PbSrRu2O6 (No. 38) / LDA / density of states N(E) averaged over approximately EF ± 0.2 eV 0.596 states/eV per atom
Ag2PbGeO4 (No. 164), at 4 GPa / r2SCAN / density of states N(E) averaged over approximately EF ± 0.2 eV 0.351 states/eV per atom
CuAl2SiO6 (No. 187), at 3 GPa / r2SCAN / density of states N(E) averaged over approximately EF ± 0.2 eV 0.109 states/eV per atom
FeAs (P63/mmc), started as P63/mmc / AM05 / density of states N(E) averaged over approximately EF ± 0.2 eV 0.951 states/eV per atom / average Fermi velocity 3.185 10⁵ m/s / spin polarization around the Fermi energy -36.84 % / maximum spin magnetic moment on a single atom 0.947 μ_B; vs lab value: FeAs (MnP type, Pnma): ordered moment 0.5 μB (for Fe, double-helical magnetic order)
IrCo3 (No. 166) / vdW-DF-cx / density of states N(E) averaged over approximately EF ± 0.2 eV 1.434 states/eV per atom / average Fermi velocity 2.820 10⁵ m/s / spin polarization around the Fermi energy -23.22 % / maximum spin magnetic moment on a single atom 1.637 μ_B
LaAgV2O6 (No. 123), at 2 GPa / PBEsol / density of states N(E) averaged over approximately EF ± 0.2 eV 0.345 states/eV per atom / spin polarization around the Fermi energy 22.80 % / maximum spin magnetic moment on a single atom 0.694 μ_B
C15 ZrMn2 (Fd-3m), spins alternating (001) planes / PBE / density of states N(E) averaged over approximately EF ± 0.2 eV 1.087 states/eV per atom / maximum spin magnetic moment on a single atom 1.407 μ_B / energy relative to the FM-initialized state 7.23 meV per Mn atom
rock-salt LaS (No. 225), at 0.5 GPa / WC / density of states N(E) averaged over approximately EF ± 0.2 eV 0.546 states/eV per atom / average Fermi velocity 7.223 10⁵ m/s
LaRu2Si2 (No. 139) / WC / density of states N(E) averaged over approximately EF ± 0.2 eV 0.444 states/eV per atom
ordered W0.5Mo0.5Te2, 2D sheet, +1% in-plane biaxial strain / revPBE / density of states N(E) averaged over approximately EF ± 0.2 eV 0.179 states/eV per atom
GeVCSn (No. 160) / rev-vdW-DF2 / density of states N(E) averaged over approximately EF ± 0.2 eV 0.594 states/eV per atom / average Fermi velocity 5.043 10⁵ m/s
rock-salt HfN (No. 225) / revTPSS / density of states N(E) averaged over approximately EF ± 0.2 eV 0.304 states/eV per atom / average Fermi velocity 10.87 10⁵ m/s
ordered TiSi0.5Ge0.5 (No. 47), under biaxial strain of +2.4% in the (100) plane / LDA / density of states N(E) averaged over approximately EF ± 0.2 eV 0.627 states/eV per atom / energy difference ΔE with respect to the unstrained lattice 10.95 meV/atom / mean in-plane stress (negative in compression) 4.660 GPa
rock-salt ZnTe (No. 225) / PBE / density of states N(E) averaged over approximately EF ± 0.2 eV 0.499 states/eV per atom / average Fermi velocity 6.389 10⁵ m/s
YTiGe (P4/nmm), -1.2% biaxial strain in the (001) plane / LDA / density of states N(E) averaged over approximately EF ± 0.2 eV 1.096 states/eV per atom
Ti2ZrMoGe4 (C2/m) / PBE / density of states N(E) averaged over approximately EF ± 0.2 eV 0.539 states/eV per atom
IrCu7 (P4/mmm), +1.5% uniaxial strain along [110], other dimensions held / PBEsol / density of states N(E) averaged over approximately EF ± 0.2 eV 0.477 states/eV per atom / energy difference ΔE with respect to the unstrained lattice 2.207 meV/atom / σ_uniaxial (tensile > 0) 4.110 GPa
PdPb2 (I4/mcm), +4.5% biaxial strain in the (001) plane, other dimensions held / PBE / density of states N(E) averaged over approximately EF ± 0.2 eV 0.577 states/eV per atom / energy difference ΔE with respect to the unstrained lattice 39.40 meV/atom / mean in-plane stress (negative in compression) 5.138 GPa
Sb3GaAs4 (No. 156), at 3 GPa / PBE / density of states N(E) averaged over approximately EF ± 0.2 eV 0.327 states/eV per atom
Ti3VSi4 (No. 47), under biaxial strain of +3% in the (010) plane / r2SCAN (remark: doubtful: the average over energy may be far from the value at the Fermi level itself, and can even change the other way) / density of states N(E) averaged over approximately EF ± 0.2 eV 0.646 states/eV per atom
TiMoN2 (No. 156) / AM05 / density of states N(E) averaged over approximately EF ± 0.2 eV 0.548 states/eV per atom / maximum spin magnetic moment on a single atom 0.002 μ_B
1T-CrSe2 / PBE / density of states N(E) averaged over approximately EF ± 0.2 eV 0.599 states/eV per atom / average Fermi velocity 3.694 10⁵ m/s / spin polarization around the Fermi energy 65.77 % / maximum spin magnetic moment on a single atom 2.445 μ_B
TaWMoS6 (No. 156) / vdW-DF-cx / density of states N(E) averaged over approximately EF ± 0.2 eV 0.266 states/eV per atom
NiAuSi4 (No. 123) / r2SCAN / density of states N(E) averaged over approximately EF ± 0.2 eV 0.353 states/eV per atom
ordered CoNiSi0.5Ge0.5 (No. 187), at 4 GPa / r2SCAN / density of states N(E) averaged over approximately EF ± 0.2 eV 0.695 states/eV per atom
IrAgCd4Al2 (No. 160) / PBEsol / density of states N(E) averaged over approximately EF ± 0.2 eV 0.377 states/eV per atom
GaAlNAs (Pmm2), on the lattice of GaAlNP / LAK / density of states N(E) averaged over approximately EF ± 0.2 eV 0.078 states/eV per atom
rock-salt TiC (Fm-3m) / PBE / density of states N(E) averaged over approximately EF ± 0.2 eV 0.147 states/eV per atom
Zr2CN (No. 123), under biaxial strain of -1.2% in the (001) plane / r2SCAN / density of states N(E) averaged over approximately EF ± 0.2 eV 0.235 states/eV per atom / average Fermi velocity 8.528 10⁵ m/s
HfTlAlBi2 (No. 115), under biaxial strain of -2.4% in the (100) plane / rSCAN / density of states N(E) averaged over approximately EF ± 0.2 eV 0.615 states/eV per atom
GeCSi6 (No. 146), under biaxial strain of -3% in the (0001) plane / GFN1-xTB (tight binding) / density of states N(E) averaged over approximately EF ± 0.2 eV 0.268 states/eV per atom / energy difference ΔE with respect to the unstrained lattice 13.79 meV/atom / mean in-plane stress (negative in compression) -4.077 GPa
Nb6GaSn (Pm-3) / PBEsol (remark: doubtful: the k-mesh, or the interpolation on it, may be too coarse) / density of states N(E) averaged over approximately EF ± 0.2 eV 1.572 states/eV per atom